With DFT (r2SCAN), we obtain for Cu substituting for Zn in Ba2IrZnN (space group P4/mmm) (25% Cu) a unit-cell edge length a of 5.780 Å, a unit-cell edge length c of 3.783 Å, a mean distance between the dopant and its 14 nearest neighbours of 3.672 Å and a per-atom volume change ΔV/V0 of -0.662 %.

With DFT (r2SCAN), we obtain for a neutral Te monovacancy in a sheet of InSiTe₃ (30-atom cell) (remark: doubtful: the result may have an error that comes from the set-up or the analysis) an avg. 1NN radial relaxation around the defect (+ outward, − inward) of -0.400 Å.